Simulation summary

At the r2SCAN level, an O atom (bonded to 1 Ga and 3 Zn; to 1 Ga and 2 Zn without the defect; 3.09 Å from the defect) at an O vacancy holding two H (charge 0; as two H on metals; the missing O was bonded to 2 Ga and 1 Zn; nearest metals Ga at 1.9 Å, Zn at 2.1 Å, Ga at 2.5 Å, Ga at 3.1 Å and Zn at 3.4 Å) in am-InGaZnO4 (remark: not checked against measurements; a learned potential made the glass; with the core hole its sign may differ) shows an initial-state O 1s binding-energy shift (relative to its element's mean in the defect-free film) of 0.37 eV and an initial-state O 1s binding-energy shift (relative to the same atom without the defect) of 0.00 eV.